Computed values

r2SCAN+rVV10 gives La2CaSe4 (space group #63) a mean Bader atomic volume of calcium of 15.3 Å³, a mean Bader atomic volume of lanthanum of 22.0 Å³ and a mean Bader atomic volume of selenium of 37.8 Å³. r2SCAN+rVV10 gives MnCuTeSe (space group #160) a mean Bader atomic volume of copper of 15.8 Å³, a mean Bader atomic volume of manganese of 15.2 Å³, a mean Bader atomic volume of tellurium of 35.5 Å³ and a mean Bader atomic volume of selenium of 31.7 Å³. r2SCAN+rVV10 predicts that AlCu2GeTe4 (space group #121) has a mean Bader atomic volume of copper of 16.9 Å³, a mean Bader atomic volume of aluminum of 8.8 Å³, a mean Bader atomic volume of germanium of 23.5 Å³ and a mean Bader atomic volume of tellurium of 39.2 Å³. r²SCAN gives Zn5AuZr6 (space group #71) a mean Bader atomic volume of zirconium of 16.6 Å³, a mean Bader atomic volume of gold of 25.8 Å³ and a mean Bader atomic volume of zinc of 19.8 Å³. r2SCAN+U predicts that BaSrCu3CmO7 (space group #25) has a mean Bader atomic volume of barium of 22.0 Å³, a mean Bader atomic volume of strontium of 16.9 Å³, a mean Bader atomic volume of copper of 10.4 Å³, a mean Bader volume per curium atom of 15.4 Å³ and a mean Bader atomic volume of oxygen of 12.3 Å³. r²SCAN gives Cu2Y5Te (space group #140) a mean Bader atomic volume of yttrium of 19.7 Å³, a mean Bader atomic volume of copper of 30.5 Å³ and a mean Bader atomic volume of tellurium of 40.9 Å³. r²SCAN predicts that Rh5Sc2Sb (space group #55) has a mean Bader atomic volume of scandium of 9.5 Å³, a mean Bader atomic volume of rhodium of 17.6 Å³ and a mean Bader atomic volume of antimony of 17.4 Å³. r²SCAN gives Er2Ti2O5S2 (space group I4/mmm) a mean Bader atomic volume of erbium of 12.9 Å³, a mean Bader atomic volume of titanium of 7.3 Å³, a mean Bader atomic volume of oxygen of 14.3 Å³ and a mean Bader atomic volume of sulfur of 22.9 Å³.